| Compound | Space group | Case | Theory | Remark | Result |
|---|---|---|---|---|---|
| zinc-blende indium phosphide | - | lead replacing indium (Pb<sub>In</sub>), in the growth that favours it most | r2SCAN+rVV10 with HSE06 band edges | further charges may be stable | E<sub>form</sub> at the VBM (q = +1) -0.04 eV; E<sub>form</sub> at the VBM (q = -1) 2.94 eV |
| Si7C | P-43m | (110) surface, ending in Si over 2 Si and, on the other side, ending in Si3C over Si | r2SCAN meta-GGA | - | surface energy γ̄ (mean of top and bottom surfaces) 1.46 J/m^2; isotropic part of the mean tensile surface stress 0.6 N/m |
| MgZn<sub>2</sub>As<sub>2</sub>O<sub>8</sub> | P2<sub>1</sub>/c, No. 14 | vacant oxygen site (Va<sub>O</sub>), site 4e at 0.28 0.64 0.46 | r2SCAN with HSE06 band edges | further charges may be stable | (0/2+) CTL above the VBM 2.18 eV; (0/2+) CTL below the CBM 2.71 eV |
| gamma-germanium nitride | - | interstitial nitrogen (N<sub>i</sub>) | r2SCAN with HSE06 band edges | further charges may be stable | (−/0) CTL above the VBM 2.28 eV; (−/0) CTL below the CBM 1.16 eV |
| BiYCl<sub>6</sub> | C2, No. 5 | - | r2SCAN+rVV10 | - | calculated E<sub>g</sub> (1L) 4.69 eV; calculated lowest single-layer direct bandgap 4.76 eV; calculated monolayer bandgap with SOC 3.50 eV |
| AgCaGe<sub>2</sub>O<sub>6</sub> | C2/c, No. 15 | (110) face, O termination above Ca | r2SCAN meta-GGA | - | change in distance of the outermost O atoms from the slab midplane on relaxation 0.12 Å |
| NbBi<sub>3</sub>O<sub>7</sub> | P-1, No. 2 | (110) face, half a plane of Bi termination above 2 O, from the bulk band edges | HSE06 hybrid DFT | - | electron affinity χ 1.59 eV |
| L10 PtCo | P4/mmm, No. 123 | (001) face, Pt termination above Co | r2SCAN meta-GGA | - | work function φ 5.16 eV |
| sulvanite copper niobium sulfide | - | thulium substitutional on copper, at the defect's most favorable μ limit | r2SCAN with HSE06 band edges | - | E<sub>form</sub> at the VBM (q = +2) 0.82 eV; E<sub>form</sub> at the VBM (q = +1) 1.97 eV; E<sub>form</sub> at the VBM (q = 0) 3.78 eV; E<sub>form</sub> at the VBM (q = -1) 6.18 eV |
| ordered Hf<sub>0.5</sub>Zr<sub>0.5</sub>O<sub>2</sub> | Pc, No. 7 | complex formed by yttrium replacing zirconium and gallium replacing hafnium (Y<sub>Zr</sub>–Ga<sub>Hf</sub>), an ordered alloy | HSE06 hybrid DFT | the host may rearrange around Ga_Hf–Y_Zr(+2); the host may rearrange around Ga_Hf(+1); the host may rearrange around Y_Zr(+1) | pair binding energy (Fermi level at the host's own trapped hole's level, positive if bound) 1.19 eV |
| Ti<sub>4</sub>InN<sub>3</sub> | P6<sub>3</sub>/mmc, No. 194 | (10-11) face, Ti termination above N (out of TiN), In, Ti, Ti, Ti, N, N, TiN, Ti, In, N and Ti | r2SCAN meta-GGA | - | work function φ 3.20 eV |
| palladium ditelluride | Cmce, No. 64 | (110) face, Te termination above Pd | r2SCAN+rVV10 | - | direction-averaged surface stress (tensile positive) 0.6 N/m |
| BaSrCuO<sub>3</sub> | Immm, No. 71 | random alloy | r2SCAN meta-GGA | - | formation energy per atom -2.24 eV/atom |
| NbMg<sub>2</sub>LaN<sub>4</sub> | Pmn2<sub>1</sub>, No. 31 | vacant nitrogen site (Va<sub>N</sub>), site 4b at 0.22 0.66 0.61 | r2SCAN with HSE06 band edges | further charges may be stable | (2+/3+) CTL above the VBM 0.12 eV; (2+/3+) CTL below the CBM 3.39 eV; (+/2+) CTL above the VBM 1.04 eV; (+/2+) CTL below the CBM 2.46 eV; (0/+) CTL above the VBM 2.79 eV; (0/+) CTL below the CBM 0.72 eV |
| Gd5Au2Sb | I4/mcm | (110) surface, ending in half a plane of Gd over Gd2Sb2 | r2SCAN meta-GGA | - | work function φ 3.06 eV |
| Ca<sub>2</sub>SrBa<sub>3</sub>Te<sub>6</sub> | C2/m, No. 12 | (11-2) face, Ca2SrBa3Te6 termination above Ca2SrBa3Te6, from the bulk band edges | HSE06 hybrid DFT | - | electron affinity χ 2.55 eV |